Simulation summary

SiC (space group P63mc), wurtzite structure, in shear on (10-10) along [-12-10], other stresses relaxed by PBEsol -> true stress in shear at 21% strain 32.2 GPa, true stress in shear at 24.5% strain 33.8 GPa, true stress in shear at 26.2% strain 33.9 GPa, true stress in shear at 28% strain 33.8 GPa, true stress in shear at 31.5% strain 32.7 GPa
GaN (space group #186), ordered alloy with Sc substituting for 1 of 6 Ga atoms, wurtzite structure, neutral Ga5ScN6 cell of symmetry P31m, in shear on (10-10) along [-12-10], other stresses relaxed by PBEsol -> true stress in shear at 21% strain 12.9 GPa, true stress in shear at 24.5% strain 13.4 GPa, true stress in shear at 28% strain 13.3 GPa, true stress in shear at 31.5% strain 12.4 GPa
HfO2 (space group #29), polar orthorhombic structure, axes b < c < a, in shear on (001) along [010], other stresses relaxed by RPBE -> true stress in shear at 1.4% strain 1.17 GPa, true stress in shear at 3.5% strain 2.90 GPa, true stress in shear at 7% strain 5.62 GPa, true stress in shear at 8.8% strain 6.78 GPa, true stress in shear at 9.6% strain 7.25 GPa, true stress in shear at 10.1% strain 7.41 GPa
WSe2 (space group #194), 2H polytype, in shear on (0001) along [1-100], other stresses relaxed by r²SCAN+rVV10 -> true stress in shear at 1.4% strain 0.21 GPa, true stress in shear at 2.4% strain 0.37 GPa, true stress in shear at 3% strain 0.42 GPa, true stress in shear at 3.5% strain 0.49 GPa, true stress in shear at 4.4% strain 0.55 GPa, true stress in shear at 5.2% strain 0.58 GPa